First-principles data

When BaSrCo4P8 (P4/mmm) (at a pressure of 12 GPa) is calculated with PBEsol+DMFT, the maximum dynamically screened moment of a d shell in the paramagnetic state is 0.141 μ_B, the largest instantaneous d-shell moment m_inst is 1.324 μ_B and the quasiparticle mass enhancement is 1.225. We ran PET-OMAD-S (machine-learned potential) on Cu2ZnGeTe4 (I-4) and found that its E_f is -0.13 eV per atom. We ran PBEsol+DMFT on LaV2B2 (I4/mmm) and found that its maximum dynamically screened moment of a d shell in the paramagnetic state is 0.251 μ_B, its largest instantaneous d-shell moment m_inst is 1.812 μ_B and its quasiparticle mass enhancement is 1.202. We ran r2SCAN on chalcopyrite cadmium silicon arsenide (+2% [001] uniaxial strain) and found that its V/N is 24.1 Å3/atom. We ran rev-vdW-DF2 on tungsten sulfoselenide (C2/m) and found that its energy relative to the C2/m ordering with 65% unlike pairs is 9.987 meV per atom. When MgSc2Pb2 (P4/mbm) is calculated with r2SCAN, the mass density is 7.174 g cm⁻³, the average nearest-neighbor distance is 2.942 angstrom, the cell parameter a is 7.574 angstrom, the unit-cell parameter c is 4.266 angstrom and the average distance from the Pb site to its 9 nearest neighbors is 3.049 angstrom. When Mg2Pb (Fm-3m) is calculated with r2SCAN+D3(BJ) (remark: doubtful: it includes the strain energy of another functional's geometry), the E_f is -0.19 eV per atom. As measured, it has a formation enthalpy of -52.72 kJ/mol. When Mo3Pt12Al (P4/mmm) is calculated with PBEsol+SOC, the electronic density of states near the Fermi level (within about 0.4 eV) is 0.954 states/eV per atom, the highest spin magnetic moment among all atomic sites is 1.301 μ_B and the highest atom-resolved orbital moment m_L in absolute value is 0.030 μ_B. We ran LDA on a two-dimensional (2D) nanosheet of nickel chloride and found that its highest spin magnetic moment among all atomic sites is 1.355 μ_B. When C7H4BrNS (P21) (at 3 GPa) is calculated with evGW0@r2SCAN, the computed minimum direct band gap is 4.237 eV. We ran optB86b-vdW on LiAuH2S2 (Pm) and found that its electron effective mass is 0.25 m_0. When Ti5WRu4 (P4/mmm) is calculated with MACE-MPA-0 (machine-learned potential), the B_0 is 213 GPa. We ran SCAN+rVV10 on Ca2Ir2Al (Immm) (remark: doubtful: it includes the strain energy of another functional's geometry) and found that its E_f is -0.70 eV per atom. We ran LDA (VWN) on rock-salt terbium monotelluride (-2% isotropic strain within the (110) plane) and found that its net spin moment is 2.78 μB per atom. We ran vdW-DF-cx on YCoGa5 (P4/mmm) (+0.75% isotropic strain within the (001) plane) and found that its electronic density of states near the Fermi level (within about 0.2 eV) is 0.279 states/eV per atom. We ran r2SCAN on Mg3WPt12 (P4/mmm) and found that its electronic density of states near the Fermi level (within about 0.4 eV) is 0.642 states/eV per atom.